Simulation summary

We ran DFT-r2SCAN on an In atom (bonded to 6 O; 3.11 Å from the defect) at interstitial H (charge -1; as H on metal; nearest metals Zn at 1.8 Å, In at 1.9 Å, Zn at 2.5 Å, Ga at 2.8 Å and In at 3.1 Å) in a-InGaZnO4 at a low density of 5.53 g/cm³ (remark: such values missed their lab check, which had only other elements; a learned potential made the glass; usually not the lowest form at this charge) and found that its C_Q(¹¹⁵In) is 237 MHz and its EFG tensor asymmetry is 0.71.